Q: What does r2SCAN meta-GGA give for Ca3Hf2NbN6 (C2/m)?
A: The CIELAB lightness L* is 55, the redness (a*) is -4, the CIELAB b* (+ yellow, − blue) is -13 and the CIELAB chroma C* is 14.

Q: What does HSE06 hybrid DFT give for lithium niobium iodide (Li$_{2}$NbI$_{6}$) (R$\bar{3}$)?
A: The calculated energy band gap is 1.04 eV.